{"compound": "Ni3W", "space_group": "Pmmn, #59", "method": "DFT (r2SCAN)", "400–700 nm absorption cross section per volume of a sphere in water in the small-particle limit [μm²/μm³]": 7.1, "700–1350 nm absorption cross section per volume of a sphere in water in the small-particle limit [μm²/μm³]": 2.7}
{"compound": "Pt6Fe5Ge", "space_group": "Immm, #71", "method": "DFT (r2SCAN)", "magnetization M [μB per atom]": 1.48}
{"compound": "BiSc2RuO8", "space_group": "Cmmm", "method": "DFT (r2SCAN)", "Ru–O nearest-neighbor distance [angstrom]": 1.88, "Sc–O nearest-neighbor distance [angstrom]": 2.05, "Bi–O nearest-neighbor distance [angstrom]": 2.09}
{"compound": "Al2Ca3Sb4", "space_group": "C2/c, #15", "method": "r²SCAN+rVV10", "bulk modulus K [GPa]": 42}
{"compound": "CuPt4Y2Sb3", "space_group": "P-4m2, #115", "method": "DFT (r2SCAN)", "total DOS at the Fermi energy calculated with SOC [per eV per atom]": 0.44}
{"compound": "Mn2Cu10Sb4S13", "space_group": "I-42m, #121", "method": "r²SCAN shifted to the HSE06 gap", "real part of the refractive index at 589 nm with the electric field perpendicular to c": 3.65, "real part of the refractive index for E ∥ c at 589 nm": 3.75}
{"compound": "NaSnVCl6", "space_group": "P-31c", "method": "r²SCAN+U+rVV10", "average partial charge on sodium by Bader partitioning [e]": 0.88, "average partial charge on tin by Bader partitioning [e]": 1.40, "average partial charge on vanadium by Bader partitioning [e]": 1.79, "average partial charge on chlorine by Bader partitioning [e]": -0.68}
{"compound": "AlRb2H5", "space_group": "P4/mmm, #123", "method": "hybrid DFT (HSE06)", "calculated VBM–CBM gap [eV]": 3.24}
{"compound": "TiGeTe4", "space_group": "Cmc21, #36", "method": "r²SCAN+rVV10", "⟨V_Bader⟩(Ti) [Å³]": 11.1, "⟨V_Bader⟩(Ge) [Å³]": 18.9, "⟨V_Bader⟩(Te) [Å³]": 34.9}
{"compound": "MgS", "space_group": "F-43m, #216", "method": "DFT (r2SCAN)", "single-crystal elastic constant C11 [GPa]": 75.0, "single-crystal elastic constant C12 [GPa]": 52.1, "single-crystal elastic constant C44 [GPa]": 32.0}
{"compound": "La2CaO4", "space_group": "Fd-3m, #227", "method": "DFT (r2SCAN)", "⟨V_Bader⟩(Ca) [Å³]": 15.5, "⟨V_Bader⟩(La) [Å³]": 18.9, "⟨V_Bader⟩(O) [Å³]": 19.3}
{"compound": "TaScB3", "space_group": "Cmcm, #63", "method": "DFT (r2SCAN)", "scandium 3d density of states at the Fermi energy per eV per scandium atom": 0.52, "tantalum 5d density of states at the Fermi energy per eV per tantalum atom": 0.49, "boron 2p density of states at the Fermi energy per eV per boron atom": 0.093}